1. Cs2NaSbClF5 (I4mm): HSE06 V/N 22 Å³/atom
2. In4Ga2Te3Se3 (P3m1, #156), (0001)-plane biaxial strain: -1.2%: PET-MAD-S 1.6+D3(BJ) (machine-learned potential) V/N 30 Å³/atom